{"compound": "SiH₃N(CH₃)₂ adsorbate on the Si termination of TiSi₂(111) (C54 structure) with an existing fluorine adlayer of 13.2 atoms nm⁻²", "system": "simulation cell of 1.36 nm² in the surface plane", "method": "rev-vdW-DF2", "remark": "the surface itself rearranges; the layer rearranges into a lower form than its reference; it may split as it lands; the layer has a lower arrangement that the search missed; the search may have missed a lower arrangement of the layer; may include a further rebuilding of the surface; the layer is metastable", "shortest N–Si bond length between adsorbate and surface [Å]": 1.99, "longest C–N bond in the adsorbed species [Å]": 1.51, "d(N–Si) in the adsorbate [Å]": 1.85, "longest Si–H bond in the adsorbed species [Å]": 1.49}